Computed values

compound	case	functional	remark	result
amorphous Y2Si2O7	one H2O molecule, at one cell's bottleneck, in a ring of 3 Y, 3 Si and 6 O atoms, centred 1.67 Å from the nearest atom of the undisturbed glass, closest contact H to O 1.72 Å	PBE0-D3(BJ) on r2SCAN+rVV10 geometries	not checked against measurements; a learned potential made the glass; for the intact gas, which may also react with the glass; a lower path may be missing	overall permeation barrier along the optimal minimum-energy path (MEP) through the glass, referenced to the isolated gas species 1.14 eV; migration barrier from the lowest-energy site to the highest saddle point on the most favorable path through the glass 2.76 eV
amorphous SiOₓ with x = 1.75 (modelled as Si40O70)	one He atom, at one cell's bottleneck, in a ring of 7 Si and 6 O atoms, centred 2.45 Å from the nearest atom of the undisturbed glass, closest contact He to O 2.52 Å	r2SCAN on r2SCAN+rVV10 geometries	not checked against measurements; the glass is a bond-switching model	overall permeation barrier along the optimal minimum-energy path (MEP) through the glass, referenced to the isolated gas species 0.10 eV; migration barrier from the lowest-energy site to the highest saddle point on the most favorable path through the glass 0.11 eV
GeO$_2$ (amorphous)	one triplet O2 molecule, at one cell's bottleneck, in a ring of 11 Ge and 11 O atoms, centred 1.84 Å from the nearest atom of the undisturbed glass, closest contact O to O 2.43 Å	r2SCAN on r2SCAN+rVV10 geometries	not checked against measurements; a learned potential made the glass; the search can miss sites where the gas takes an electron or reacts; the barrier is only a lower bound for its path	overall permeation barrier along the optimal minimum-energy path (MEP) through the glass, referenced to the isolated gas species 1.28 eV; migration barrier from the lowest-energy site to the highest saddle point on the most favorable path through the glass 1.33 eV
As$_2$Se$_3$ (amorphous)	one CO2 molecule, at one cell's bottleneck, centred 1.16 Å from the nearest atom of the undisturbed glass, closest contact O to As 2.84 Å	r2SCAN on r2SCAN+rVV10 geometries	not checked against measurements; a learned potential made the glass	overall permeation barrier along the optimal minimum-energy path (MEP) through the glass, referenced to the isolated gas species 1.25 eV; migration barrier from the lowest-energy site to the highest saddle point on the most favorable path through the glass 0.98 eV
amorphous Zr2Al2O7	one triplet O2 molecule, at one cell's bottleneck, in a ring of 4 Al, 3 Zr and 7 O atoms, centred 1.49 Å from the nearest atom of the undisturbed glass, closest contact O to Al 2.04 Å	r2SCAN+rVV10	not checked against measurements; a learned potential made the glass; bonds of the glass change; the search can miss sites where the gas takes an electron or reacts; for the intact gas, which may also react with the glass; the gas is partly an ion, which semilocal DFT favours; a lower path may be missing	overall permeation barrier along the optimal minimum-energy path (MEP) through the glass, referenced to the isolated gas species 4.35 eV; migration barrier from the lowest-energy site to the highest saddle point on the most favorable path through the glass 3.77 eV; ΔE$_{ZPE}$ for the barrier to permeation 0.05 eV
bond-switch-generated a-SiO$_2$ of normal density	one NO molecule, at one cell's bottleneck, in a ring of 7 Si and 7 O atoms, centred 2.3 Å from the nearest atom of the undisturbed glass, closest contact N to O 2.52 Å	r2SCAN on r2SCAN+rVV10 geometries	not checked against measurements; the glass is a bond-switching model; the search can miss sites where the gas takes an electron or reacts	overall permeation barrier along the optimal minimum-energy path (MEP) through the glass, referenced to the isolated gas species 0.95 eV; migration barrier from the lowest-energy site to the highest saddle point on the most favorable path through the glass 1.07 eV
TiSi$_2$O$_6$ (amorphous)	one N2 molecule	r2SCAN on r2SCAN+rVV10 geometries	not checked against measurements; a learned potential made the glass	median permeation activation energy E$_P$ (5 cells, maximum along the most favorable pathway through the glass, measured from the free gas) 1.33 eV; overall diffusion barrier along the optimal minimum-energy path (MEP) through the glass, referenced to the lowest-energy site (5-cell median) 1.39 eV
HfAl$_2$O$_5$ (amorphous)	one Ne atom, at one cell's bottleneck, centred 1.75 Å from the nearest atom of the undisturbed glass, closest contact Ne to Al 2.02 Å	PBE0-D3(BJ) on r2SCAN+rVV10 geometries	not checked against measurements; a learned potential made the glass; bonds of the glass change; what the saddle joins is unconfirmed; the barrier is only a lower bound for its path	overall permeation barrier along the optimal minimum-energy path (MEP) through the glass, referenced to the isolated gas species 3.52 eV; migration barrier from the lowest-energy site to the highest saddle point on the most favorable path through the glass 2.87 eV
Ga$_2$O$_3$ (amorphous)	one triplet O2 molecule, at one cell's bottleneck, centred 1.44 Å from the nearest atom of the undisturbed glass, closest contact O to Ga 2.16 Å	rev-vdW-DF2 on r2SCAN+rVV10 geometries	not checked against measurements; a learned potential made the glass; bonds of the glass change; the search can miss sites where the gas takes an electron or reacts; the gas only turns or shifts at the saddle; the gas is partly an ion, which semilocal DFT favours; some of the gas's spin passes to the glass; the barrier is only a lower bound for its path; a lower path may be missing	overall permeation barrier along the optimal minimum-energy path (MEP) through the glass, referenced to the isolated gas species 3.52 eV; migration barrier from the lowest-energy site to the highest saddle point on the most favorable path through the glass 3.38 eV
GeSe (amorphous)	one H2 molecule, at one cell's bottleneck, in a ring of 11 Ge and 5 Se atoms, centred 2.08 Å from the nearest atom of the undisturbed glass, closest contact H to Se 2.41 Å	r2SCAN on r2SCAN+rVV10 geometries	not checked against measurements; a learned potential made the glass	overall permeation barrier along the optimal minimum-energy path (MEP) through the glass, referenced to the isolated gas species 0.83 eV; migration barrier from the lowest-energy site to the highest saddle point on the most favorable path through the glass 0.74 eV
InGaZnO$_4$ (amorphous)	one Ar atom, at one cell's bottleneck, centred 1.95 Å from the nearest atom of the undisturbed glass, closest contact Ar to O 2.51 Å	rev-vdW-DF2 on r2SCAN+rVV10 geometries	not checked against measurements; a learned potential made the glass; bonds of the glass change; the gas only turns or shifts at the saddle; the barrier is only a lower bound for its path; a lower path may be missing; the top is approximate, as no saddle converged	overall permeation barrier along the optimal minimum-energy path (MEP) through the glass, referenced to the isolated gas species 3.79 eV; migration barrier from the lowest-energy site to the highest saddle point on the most favorable path through the glass 2.13 eV
CaMgSi$_2$O$_6$ (amorphous)	one N2 molecule, at one cell's bottleneck, in a ring of 1 Ca, 1 Mg, 4 Si and 6 O atoms, centred 1.71 Å from the nearest atom of the undisturbed glass, closest contact N to Ca 2.47 Å	r2SCAN on r2SCAN+rVV10 geometries	not checked against measurements; a learned potential made the glass; bonds of the glass change	overall permeation barrier along the optimal minimum-energy path (MEP) through the glass, referenced to the isolated gas species 2.22 eV; migration barrier from the lowest-energy site to the highest saddle point on the most favorable path through the glass 1.42 eV